Computed values

Formula & Symmetry & Case & Functional & Remark & Magnetic moment per atom [μ_B/atom] \\
\hline
CoNi$_2$ & Fm$\bar{3}$m & - & DFT (r2SCAN) & - & 1.17 \\
chromium ditelluride (CrTe$_2$) & - & two-dimensional crystal, uniaxially strained by +1.6% along a shortest lattice vector & DFT (PBE) & - & 0.80 \\
B2 nickel monoaluminide & - & at the lattice parameters of RuAl & DFT (LDA) & - & 0.00 \\
wüstite (iron monoxide) & - & initial space group R$\bar{3}$m & DFT (PBEsol) & - & 2.00 \\
Mn$_3$FeNi$_{12}$ & P4/mmm & under biaxial strain of +4.5% in the (001) plane, other dimensions fixed & DFT (PBEsol) & - & 1.23 \\
Ce$_3$Sn & Pm$\bar{3}$m & - & DFT (LDA) & - & 0.32 \\
double perovskite strontium nickel molybdate & I4/m & under uniaxial strain of +1% in the [100] direction & r²SCAN+rVV10 & - & 0.20 \\
Li$_2$Ni$_2$BiO$_6$ & C222$_1$ & - & DFT (r2SCAN) & - & 0.27 \\
Mn2Sb2Te5 & P-3m1 & - & PBE+D3(BJ) & - & 1.07 \\
TaAlCo$_6$ & P$\bar{6}$m2 & - & DFT (LDA) & - & 0.66 \\
Co20Zn3C6 & Fm-3m & - & DFT (PBE) & - & 0.58 \\
manganous oxide (MnO) & I$\bar{4}$m2 & - & PBEsol+U & - & 0.00 \\
AlCo & Pm-3m & on the lattice of HfCo & rev-vdW-DF2 & - & 0.08 \\
TlMnTiO$_4$ & Pnma & - & DFT (r2SCAN) & - & 0.00 \\
Fe2AsBr & P-6m2, hexagonal & P = 15 GPa & DFT (r2SCAN) & - & 0.80 \\
MnFe$_2$Ni$_9$ & P4/mmm & +0.5% equibiaxial strain in (001) & DFT (PBE) & - & 1.20 \\
PtMn & P4/mmm & - & DFT (r2SCAN) & not the ground state & 2.22 \\
Fe$_2$RuPd$_2$Ni$_3$ & Pmm2 & - & PW91 & - & 1.22 \\
Fe$_4$RhCo$_3$ & P4/mmm & - & DFT (PBE) & - & 2.21 \\
CoAlCu$_2$ & P4mm & at the lattice parameters of CoNiCu$_2$ & RPBE & - & 0.15 \\
Mn$_2$CoAuGe$_2$ & P$\bar{6}$m2 & - & DFT (PBE) & not the ground state & 1.13 \\
MoCo$_2$Ni & Pmm2 & at the lattice parameters of MnCo$_2$Ni & RPBE & - & 0.48 \\
Mn$_2$Fe$_4$CdSn & R$\bar{3}$m & - & TPSS & - & 1.83 \\
TiFe$_6$Si$_6$ & Cmmm & - & DFT (PBE) & doubtful & 0.00 \\
TaTi$_3$ & Fm$\bar{3}$m & - & DFT (PBEsol) & - & 0.00 \\
Co3Au2Ag3Sn4 & P2/m & - & DFT (PBEsol) & - & 0.19 \\
FeCoB2 & Pmn21 & - & DFT (LDA) & - & 0.27 \\
gadolinium sesquioxide (Gd$_2$O$_3$) & P$\bar{4}$m2 & - & DFT (PBE) & - & 2.80 \\
AlB2-type CrB2 & P6/mmm & - & RPBE & - & 0.54 \\
RuIr$_2$TaO$_8$ & Cmm2 & - & revPBE & - & 0.06 \\
Fe$_8$CN & Fm$\bar{3}$m & - & DFT (PBE) & - & 1.85 \\
LaSb$_2$FeO$_6$ & R3 & - & DFT (PBE) & - & 0.50 \\